First-principles data

With transition-state theory on optB88-vdW//r2SCAN+rVV10, we obtain for the reaction [C4H9S]* + Hf(OtBu)4 → OtBu* + [C4H9S]Hf(OtBu)3 (Hf(OtBu)4 = tetrakis(tert-butoxo)hafnium) at a full inhibitor layer of butanethiol (bound by BuSH → C4H9S* + ½ H2; 6.1 per nm²), less one molecule per cell, on bare (110) face of tungsten (in-plane cell area 1.48 nm², pressure of the gas 10 Pa) (remark: not checked against measurements; from a constrained structure, not a true saddle; the reference layer relaxed to a lower form; with estimated vibrations) a log k (base 10, k in s⁻¹) for the surface reaction from the adsorbed state at 250 °C of -71.2.

Calculations on the reaction C5H9O2* + H2O → tBuCOOH + OH* at a full inhibitor layer of pivalic acid (bound by tBuCOOH + OH* → C5H9O2* + H2O; 3.3 per nm²) on a-HfO2 with a surface OH coverage of 6.7 per nm² (in-plane cell area 1.19 nm², pressure of the gas 10 Pa) with transition-state theory on ωB97M-V//r2SCAN+rVV10 (remark: r2SCAN+rVV10 missed its lab check on layers' densities and losses; one patch of a glass that a learned potential made) yield an Arrhenius activation energy for desorption of the gaseous product at 250 °C of 0.95 eV and a 250 °C desorption rate constant of the gaseous product, as log10(k/s⁻¹) of 9.7.

Calculations on the reaction MoO2(acac)2 → MoO2(acac)* + acac* (opening one of the surface's Si-Si bonds; MoO2(acac)2 = bis(acetylacetonato)dioxomolybdenum) on H-capped silicon (100)-(2×1) surface, one H on each atom of the dimers (in-plane cell area 2.36 nm², pressure of the gas 10 Pa) with transition-state theory on rev-vdW-DF2//r2SCAN+rVV10 (remark: this method missed its lab check on sticking probabilities; a higher saddle may lie on the way; an unconfirmed saddle; other bonds change too; the product can fall back, so it assumes a further step that takes 1 s; with estimated vibrations) yield a log10(net TOF / s⁻¹) at 150 °C, without competing reactions of -14.0, a log10(net TOF / s⁻¹) at 250 °C, without competing reactions of -14.1, a log10(net TOF / s⁻¹) at 350 °C, without competing reactions of -14.3 and a log10(net TOF / s⁻¹) at 450 °C, without competing reactions of -14.4.

With r2SCAN+rVV10, we obtain for H2 adsorbed on a full inhibitor layer of ethanethiol (bound by EtSH → C2H5S* + ½ H2; 5.0 per nm²) on clean TiN (100) facet (supercell area of 1.78 nm²) a shortest hydrogen–titanium distance, from the molecule to the surface of 2.09 Å, a largest adsorption-induced H–H bond stretch in the molecule of 4 % and a net Bader charge of the adsorbed molecule of -0.02 e.

With transition-state theory on rev-vdW-DF2//r2SCAN+rVV10, we obtain for the reaction Ru(EtCp)2 → C14H17Ru* + H* (by C-H scission, on the surface's metal atoms; Ru(EtCp)2 = bis(ethylcyclopentadienyl)ruthenium) on pristine cubic TaN(100), distorted (in-plane cell area 1.54 nm², pressure of the gas 10 Pa) (remark: this method missed its lab check on sticking probabilities; a higher saddle may lie on the way; a structure isn't fully relaxed; its electronic state is in doubt; the ideal slab's distortion is peculiar to this cell; with estimated vibrations) a log10(net TOF / s⁻¹) at 150 °C, without competing reactions of -3.3, a log10(net TOF / s⁻¹) at 250 °C, without competing reactions of -3.1, a log10(net TOF / s⁻¹) at 350 °C, without competing reactions of -2.9 and a log10(net TOF / s⁻¹) at 450 °C, without competing reactions of -2.8.

Calculations on the reaction Hf(NMe2)4 → Hf(NMe2)3* + NMe2* (Hf(NMe2)4 = tetrakis(dimethylamido)hafnium) at a full inhibitor layer of (dimethylamino)dimethyl(octyl)silane (bound by SiMe2(nOct)(NMe2) → SiC12H28N* + ½ H2; 1.9 per nm²), less one molecule per cell, on bare Ru(0001) (1.57 nm² cell, gas at 10 Pa) with transition-state theory on rev-vdW-DF2//r2SCAN+rVV10 (remark: not checked against measurements; the reference layer relaxed to a lower form; with estimated vibrations) yield a log k (base 10, k in s⁻¹) for the surface reaction from the adsorbed state at 250 °C of -7.3.

With ωB97M-V//r2SCAN+rVV10, we obtain for TiI4 adsorbed on a full inhibitor layer of (dimethylamino)trimethylsilane (bound by SiMe3(NMe2) + H* → SiC3H9* + C2H7N; 2.8 per nm²), less one molecule per cell, on a-SiO2 with a surface OH coverage of 4.1 per nm² (supercell area of 1.45 nm²) (remark: not checked against measurements; one patch of a glass that a learned potential made; the slab has a lower form) an adsorption energy for molecular (undissociated) adsorption, negative if favorable of -0.66 eV.

Calculations on the reaction Ge-H* + MoOCl4 → Ge-(MoOCl4·H)* on H-capped germanium (100)-(2×1) surface, one H on each atom of the dimers (in-plane cell area 1.28 nm², pressure of the gas 10 Pa) with transition-state theory on r2SCAN+rVV10 (remark: this method missed its lab check on sticking probabilities; a higher saddle may lie on the way; an electron probably moves on adsorption; the product can fall back, so it assumes a further step that takes 1 s; with estimated vibrations) yield a log10(net TOF / s⁻¹) at 150 °C, without competing reactions of -11.8, a log10(net TOF / s⁻¹) at 250 °C, without competing reactions of -12.1, a log10(net TOF / s⁻¹) at 350 °C, without competing reactions of -12.3 and a log10(net TOF / s⁻¹) at 450 °C, without competing reactions of -12.4.